Calculated properties

Crystal  Symmetry  Case  Theory  Remark  Static εr  expt.
hexagonal Ba2 Br6 Sr1  P-62m, No. 189  -  PBEsol  -  10.7  -
tetragonal Ba1 Li2 O4 Ti1  I-42m, No. 121  -  PBEsol  -  11.1  -
monoclinic Ag2 B2 S2 Se1 Te1  C2, No. 5  +3.6% biaxial strain in the (001) plane, other dimensions held  r²SCAN  -  12.7  -
Cs2SeS2  Cmc21  -  r²SCAN  -  7.4  -
monoclinic Al4 Ge1 O8  C2/m, No. 12  +2% uniaxial strain along [100], other dimensions held  r²SCAN  -  8.5  -
monoclinic Cd1 Hg1 Mg2 S5 Zn1  Cm, No. 8  -  PBEsol  -  9.7  -
Al2SSe2  Cc  -  PBEsol  -  9.5  -
rhombohedral Cs3 Cu1 Rb2 Sb2  R-3m, No. 166  -  r²SCAN+D3(BJ)-ATM  -  12.0  -
triclinic B2 Ba1 Si1 Te6  P1, No. 1  -  PBEsol  -  14.9  -
La6MoO12  R-3  +0.75% biaxial strain in the (10-10) plane  PBEsol  -  30.8  -
tetragonal B1 Ga1 Li2 S4  I-4, No. 82  on the lattice of Li2ScBS4  r²SCAN  -  8.2  -
rhombohedral Cd3 Mg1 S3 Se1  R3m, No. 160  -  PBEsol  -  9.1  -
K3SbS2Se2  Fmm2  -  r²SCAN  -  7.4  -
monoclinic Cd1 Ge1 K2 S4  C2, No. 5  -  r²SCAN+D3(BJ)  -  9.7  -
rhombohedral Be2 Mg1 Se5 Zn2  R3m, No. 160  -  PBEsol  -  8.9  -
rhombohedral O12 Sc6 W1  R-3, No. 148  -  PBEsol  -  30.4  -
K2Po  I4/mmm  -  PBEsol  -  6.4  -
reidite-type HfSiO4  -  -1.2% biaxial strain in the (110) plane  PBEsol  -  14.7  unstrained HfSiO4 (amorphous): static permittivity 11
triclinic Cd1 S1 Se2 Te1 Zn3  P1, No. 1  +1.6% uniaxial strain along [001], other dimensions held  PBEsol  doubtful  11.2  -
monoclinic Ba2 F8 Sn1  C2/m, No. 12  -  PBEsol  -  7.0  -
Cs2Rb2MgCd3P4  Fmm2  -  PBEsol  doubtful  14.7  -
monoclinic Ag1 F2 Na1  P21/m, No. 11  +2% uniaxial strain along [100], other dimensions held  PBEsol  doubtful  11.5  -
tetragonal Br1 I2 Li2 Na1  I4/mmm, No. 139  at 2 GPa  AM05  -  11.2  -
ZnTiN2  I-42d  +3.38% shear strain between [001] and [100]  PBEsol  -  15.4  -